Calculated properties

## monoclinic Sn2S3Se (C2), Sb_S center (site 2 of 2), 1/18 substitution
DFT (PBEsol) results
calculated gap between filled and empty levels: 0.367 eV

## tetragonal AgGa2Se4 (I-4)
DFT-LDA results
density of states within about 0.4 eV of the Fermi level: 0.620 states/eV per atom

## tetragonal YSc2ZrSb2 (I4mm), V_Sb^0 center (next to 4 Sc, 4 Y and 1 Zr), 30 atoms/cell
DFT (r2SCAN) results
mean outward shift of the defect site's first shell of neighbours: -0.030 Å
largest shift of a host atom: 0.085 Å

## tetragonal BaRuPF (P4/nmm)
EV93 results
density of states within about 0.2 eV of the Fermi level: 0.270 states/eV per atom

## monoclinic Sc4AsTe4 (C2/m), V_Sc^0 center (next to 2 As and 4 Te), 27 atoms/cell
r2SCAN+SOC results
density of states within about 0.4 eV of the Fermi level: 0.128 states/eV per atom

## orthorhombic Cs2GeF2Br3Cl (Fmm2)
hybrid DFT (HSE06) results
calculated band gap: 3.7 eV

## HfTiAl4 (F-43m), Ga substituting for Al, 1 in 32
DFT (PBEsol) results
density of states within about 0.4 eV of the Fermi level: 0.433 states/eV per atom

## rhombohedral PtSSe (R-3m)
rVV10 results
remark: doubtful: the gap is so narrow that the bands may be crossed or inverted
calculated band gap: 0.1 eV

## wolframite-type zinc molybdenum oxide(110) surface, 7.2 Å thick
DFT (PBEsol) results
electron affinity: 5.5 eV

## monoclinic InSb3S6 (P2_1/m), free-standing 2D crystal, 2L
HSE06+D3(BJ) results
remark: doubtful: the cells may differ in a second way, such as a distortion that only some of them made, so their differences needn't come from the stated change
electron affinity: 4.4 eV

## orthorhombic NaNpCO5(100) surface (Pmn2_1), 4.9 Å thick
DFT (r2SCAN) results
surface energy: 0.8 J/m²

## GeSb2Se4 (R3m)
hybrid DFT (HSE06) results
calculated widest gap near the Fermi level: 0.481 eV
calculated gap between filled and empty levels: 0.481 eV